Calculated properties

Task: estimate the r²SCAN+rVV10 result for RbInO (space group C2/m).
Answer: closest In–O contact distance 2.21 Å and closest Rb–O contact distance 2.87 Å

Q: What does r²SCAN+rVV10 give for C14H12N6O6Zn (space group P21/c, monoclinic)?
A: The closest O–H contact distance is 0.98 Å, the closest N–H contact distance is 1.03 Å, the closest C–H contact distance is 1.08 Å, the closest C–O contact distance is 1.24 Å, the closest C–N contact distance is 1.31 Å and the C–C nearest-neighbor distance is 1.38 Å.